Crystal	Case	Functional	Remark	Result
OH-terminated α-cristobalite SiO₂(101) bearing 4.9 single Si–OH groups per square nanometer	C atom (in C5HCuF6O2; bonded to 3 F and C; one of 2 alike) of the adsorbed product of the step O-H* + Cu(hfac)2 → O-Cu(hfac)* + Hhfac, 0.61 nm⁻² coverage	PBEsol ΔSCF on r²SCAN+rVV10 geometries	its lab check passed, but had no case like this; the product may have lower forms	EB(C 1s) (adsorbate-free surface E_vac = 0, calibrated to one experimental line) 298.23 eV
amorphous SiO2 between Mo(110) electrodes with 1.8 more O per nm²	Mo atom (bonded to 1 N at 2.14 Å, 8 Mo at 2.58 to 3.19 Å and 1 Si at 2.58 Å; bonded to the added N; in the electrode's outer plane) at N on O's site (1.5 Å outside the electrode's outer plane) in a stack	r²SCAN ΔSCF	atoms' shifts narrowly missed their lab check; one small model of the interface; the stack has a lower, rebuilt form	Mo 3d5/2 core-electron binding energy (CEBE) from the Fermi level, with one-line calibration to experiment 227.85 eV; Mo 3d XPS peak shift on the binding-energy scale, measured from the mean position inside the defect-free electrode -0.22 eV